Calculated properties

| compound | space group | case | functional | remark | result | experimental value |
|---|---|---|---|---|---|---|
| HfWO5 | Pmma, no. 51 | neutral O self-interstitial (O_{i}), 28-atom supercell, elemental reference states | PBE | - | E_form 1.07 eV | - |
| ordered InSe0.25S0.75 | Pm-3m, no. 221 | - | r2SCAN | doubtful: the cell and its end members may not have kept one structure | excess enthalpy over a mechanical mixture of Fm-3m InSe and Fm-3m InS 7.541 meV per atom | - |
| TaNbAs4 | Cm | - | MACE-MPA-0 (machine-learned potential) | - | arithmetic mean of the Voigt and Reuss shear moduli 79.66 GPa; polycrystalline Young's modulus (Hill) 201.7 GPa; polycrystalline Poisson's ratio ν (Hill average) 0.266; longitudinal sound velocity vl (polycrystalline) 5.344 km/s; shear sound speed (polycrystalline) 3.018 km/s; Debye characteristic temperature from elastic data 380.3 K | - |
| Rb2SbCl6 | Fm-3m, no. 225 | Br substituting for Cl (Br_{Cl}), 1 out of 24 | PBEsol | - | substitution energy E_sub 0.22 eV | - |
| zinc-blende AlP | F-43m | (110) surface, 11.6 Å film | PBE | - | CBM depth below vacuum 4.48 eV | - |
| ordered GaSe0.5Te0.5 | - | 2D sheet | PW91 | doubtful | ionisation energy 5.34 eV | - |
| rock-salt ZnO | Fm-3m | (001) surface, 8.5 Å film | HSE06@PBE | - | CBM depth below vacuum 4.01 eV | ZnO (hexagonal, P63mc): electron affinity 4.57 eV |
| TiAg3 | Pm-3m, no. 221 | Hf substituting for Ti (Hf_{Ti}), doped with 25% hafnium | PBEsol | - | unit cell dimension a 4.101 Å; doped-site bond distance d_avg, averaged over the 12 nearest neighbours 2.907 Å | - |
| GeBiSbSe4 | R3m | - | LDA | doubtful: the gap is so narrow that the bands may be inverted | direction-averaged hole mass mh (harmonic mean) 0.164 m_0 | - |
| MoSe2 | - | Ta substituting for Mo (Ta_{Mo}) in a sheet, +0.5% in-plane biaxial strain, 1 in 12 substituted | PBE | - | calculated largest energy gap near the Fermi level 1.491 eV; calculated gap between the highest occupied and lowest unoccupied levels 0.000 eV | - |
| InSe | - | 2D sheet | vdW-DF-cx | - | CBM depth below vacuum 3.62 eV | - |
| ordered Hf0.6Zr0.4N | R-3m, no. 166 | neutral Hf-on-Zr antisite (Hf_{Zr}), 30-atom supercell, elemental reference states | PBEsol | - | E_form 0.11 eV | - |
| Cd6SeS2Te3 | P31m | - | PBEsol | - | atomic volume 29.8 Å³/atom | - |
| ordered W0.25Mo0.75Se2 | Pmm2, no. 25 | - | r2SCAN | - | calculated Eg 0.98 eV | - |
| GaBi | P4/nmm | (100) surface, 7.0 Å film | MS2 | doubtful: it includes the strain energy of another functional's geometry | surface formation energy 0.57 J/m2 | - |
| BiSbTe3 | C2/m, no. 12 | 2D sheet, 2-layer stack | PET-OMAD-S+D3(BJ) (machine-learned potential) | - | cleaving energy 0.76 J/m2 | - |
| 1H-CaAlSi | P-6m2, no. 187 | (11-20) facet, 8.4 Å thin film | PBE | - | work function Φ 4.12 eV | - |
| K4Sn5Si7P12 | Pm | - | PBE | - | average bond length from Sn to its 3 closest atoms 2.598 Å; average bond length from Si to its 3 closest atoms 2.363 Å | - |
| Ca4PAsI2 | C2/m, no. 12 | (010) facet, 4.4 Å thin film | LDA | - | CBM depth below vacuum 2.09 eV | - |
| BaSeS3 | P2_1/m, no. 11 | - | HSE06@PBE | - | calculated min. direct gap 1.817 eV | - |
| HgZnSeTe | P3m1, no. 156 | (11-20) facet, 6.5 Å thin film | PBEsol | - | calculated Eg 1.36 eV | - |
| hexagonal La2O3 | P-3m1, no. 164 | (0001) facet, 18.1 Å thin film | LDA | - | surface formation energy 0.96 J/m2 | - |
| NaAgPdH4 | I-4m2, no. 119 | - | RPBE | - | direction-averaged hole mass mh (harmonic mean) 0.956 m_0 | - |
| ordered Hf0.25Zr0.75Mn2 | P3m1, no. 156 | - | PBEsol | - | density 8.990 g/cm^3; nearest-neighbor distance averaged over all atoms 2.550 Å; unit cell dimension a 4.852 Å; c-axis lattice parameter 8.079 Å; average bond length from Zr to its 16 closest atoms 2.894 Å; average bond length from Hf to its 16 closest atoms 2.889 Å | - |